Calculated properties

[transition-state theory on rev-vdW-DF2//r2SCAN+rVV10] bare Mo(110) surface, MoCl5 adsorbed on a full inhibitor layer of CF3COOH (bound by CF3COOH → C2OF3* + O* + ½ H2; 3.9 per nm²), less one molecule per cell,, slab cell with a surface area of 1.54 nm² (remark: not checked against measurements; the inhibitors move aside, over an unknown barrier; with estimated vibrations): Arrhenius activation energy for molecular desorption (400 °C) = 1.64 eV, lg(k_des/s⁻¹), molecular desorption, T = 250 °C = 2.3, lg(k_des/s⁻¹), molecular desorption, T = 400 °C = 5.8, lg(k_des/s⁻¹), molecular desorption, T = 550 °C = 8.0
[r2SCAN] an extra Mn atom in amorphous SiO2, charge 0, mean over cells' lowest sites (remark: a learned potential made the glass): Bader effective charge of Mn, positive for electron loss = 1.30 e, total magnetic moment = 5 Bohr magnetons
[HSE06 (partly with r2SCAN force constants) + T-matrix and Boltzmann transport] zincite (zinc oxide), Ni atom occupying a Zn lattice site (Ni_Zn), q = +1, S = 3/2, without phonon–carrier scattering, n_def = 1×10²⁰ cm⁻³ (remark: the same calculation in r2SCAN missed its lab check on dopants that give free carriers; the defect's scattering is probably a little low; leaves out scattering by the defect's spin or reorientation; the longest shear waves are probably too slow): mean phonon-defect scattering rate τ⁻¹ at a frequency of 0.5 THz = 0.0044 ns⁻¹, mean phonon-defect scattering rate τ⁻¹ at a frequency of 1 THz = 0.074 ns⁻¹
[PBEsol] C54-titanium disilicide, S atom occupying a Ti lattice site (S_Ti) (remark: not checked against measurements): defect relaxation volume = 7.3 Å^3, rate of change of formation energy with (001) in-plane biaxial tensile strain = -101 meV/%, strain derivative of the defect formation energy under uniaxial tension along [100] = -33 meV/%
[r2SCAN + Boltzmann transport with electron-phonon scattering] tungsten aluminum boride (WAlB) in Cmcm, axis convention c < a < b (remark: this method missed its lab check on Hall coefficients for a constant mean free path; so anisotropic that a polycrystal's value can lie far from the mean): weak-field ordinary Hall coefficient at 295 K with the magnetic field along the a axis = -6.81 ×10⁻¹⁰ m³/C, ordinary low-field Hall coefficient R_H for B ∥ b at 295 K (negative for electrons) = 0.197 ×10⁻¹⁰ m³/C, low-field ordinary R_H (295 K, H ∥ c) = -5.65 ×10⁻¹⁰ m³/C, orientation-averaged normal Hall coefficient at 295 K (low field, negative for n-type conduction) = -4.09 ×10⁻¹⁰ m³/C, 295 K Hall mobility calculated from directional means (phonon scattering only) = 21 cm²/(V s)
[ωB97X-D3(BJ)] gaseous SiHCl2CH2CH3: electric dipole magnitude = 2.12 D
[HSE06 + Boltzmann transport with a constant relaxation time] B3Rh7 in P63mc, r²SCAN geometry (remark: the same calculation in r2SCAN missed its lab check on Hall coefficients for a constant mean free path): weak-field ordinary Hall coefficient at 295 K with the magnetic field along the a axis = -1.87 ×10⁻¹⁰ m³/C, low-field ordinary R_H (295 K, H ∥ c) = 4.84 ×10⁻¹⁰ m³/C, orientation-averaged normal Hall coefficient at 295 K (low field, negative for n-type conduction) = 0.367 ×10⁻¹⁰ m³/C
[PBEsol] AlB2-type zirconium diboride in P6/mmm, r²SCAN geometry: specific Sharvin conductance, (0001) plane = 0.301 ×10¹⁵ S/m², specific Sharvin conductance, (10-10) plane = 0.326 ×10¹⁵ S/m², specific Sharvin conductance, (11-20) plane = 0.328 ×10¹⁵ S/m², specific Sharvin conductance, (10-11) plane = 0.324 ×10¹⁵ S/m²
[ωB97M-V//ωB97X-D3(BJ)] gas-phase dissociation Hf(NH2)(NMe2)2⁻ → Hf(NH2)(NMe2)⁻ + NMe2 (remark: not checked against measurements): reaction energy for dissociation at 0 K = 3.85 eV
[HSE06] zinc-blende boron phosphide in F-43m, Mo atom occupying a B lattice site (Mo_B): ZPL (e⁻ capture at q = +1) = 1.21 eV, Franck-Condon shift d_FC for capture of an electron by a center of charge +1 = 0.12 eV, avg. phonon energy (e⁻ capture at q = +1) = 67 meV, lower-bound Huang-Rhys factor for capture of an electron by the defect with charge +1 = 1.8, classical electron capture barrier for charge state +1 = 2.49 eV, photoluminescence peak energy for radiative recombination of a conduction-band electron with the defect in charge state +1 = 1.09 eV
[HSE06-D3(BJ)//r2SCAN+rVV10] low-cristobalite SiO2(101) surface with 4.9 F per 100 Å², etch step (*O)SiF3 + HCl(g) → *OH + SiClF3(g) (HCl breaking the last Si-O back bond; once the site has reacted with 2 HF), 1.63 nm² slab model: vacuum-aligned lowest unoccupied level of the product slab, free of gaseous products = -2.08 eV
[RPBE on rescaled PBEsol geometries] cobalt (Co) in Fm-3m, unsupported 0.49-nm-thick nanosheet with (110) faces, made, thickness of 4 atomic planes: density of states at the Fermi level = 1.19 states/(eV atom)
[r2SCAN] silicon-I, Hf_i migration, path: the lowest for long-range travel, charge 0 (remark: a change of spin could lower the barrier; this method missed its lab check): lowest principal value of the elastic dipole difference, saddle point minus orientation-averaged ground state (positive = expansive) = -3.2 eV, intermediate principal value of the saddle-point elastic dipole tensor relative to the orientation-averaged ground state (positive = expansive) = 6.1 eV, highest principal value of the activation elastic dipole tensor (saddle point minus orientation-averaged ground state, positive for expansion) = 16.7 eV
[HSE06] nitrogen substituting for oxygen in amorphous indium gallium zinc oxide (In:Ga:Zn = 3:1:2), O site originally coordinated by three In atoms at 2.03, 2.05 and 2.08 Å (remark: a learned potential made the glass; not checked against measurements, and a related check on crystals missed; one site in one model): ΔE for filling V_O with ½N2 (q = 0 → -1, E_F = E_CBM, negative if favorable) = 1.15 eV, ΔE for filling V_O with ½N2 (q = +2 → -1, E_F = E_CBM, negative if favorable) = 0.13 eV
[RPBE//r2SCAN+rVV10] fluorinated m-ZrO2(-111) with 18.0 F/nm², ligand transfer F* + SiCl2(CH3)2 → Cl* + SiFCl(CH3)2, which hands Cl to a top Zr atom (originally bonded to 5 F and 3 O), A = 1.33 nm² per surface cell (remark: r2SCAN+rVV10 missed its lab check on barriers; the product has a lower form; the starting site has a lower form; the surface is metastable, as it has a lower form): E_a,overall (largest rise from any state to a later one, incl. desorption) = 1.71 eV
[LDA] La–Ce co-doped polar o-phase HfO2 (Pca2_1) with La on 6.25% and Ce on 3.12% of cation sites, compensated by vacancies on 1.56% of O sites, zero external stress, single Hf29La2CeO63 SQS cell, concerted ferroelectric switching by O migration across the cation layers via Pbcm (remark: not checked against measurements): activation barrier for ferroelectric switching = 145.0 meV per formula unit, energy of the switched state relative to the initial state, with the dopant sites unchanged = -0.7 meV per formula unit, spontaneous polarisation along c, taken as half the switched charge = 69.0 μC cm⁻²